r2SCAN+rVV10 gives the LiTaCoGa(110) surface (space group F-43m, cubic) (6.2 Å slab) a calculated band gap of 0.00 eV.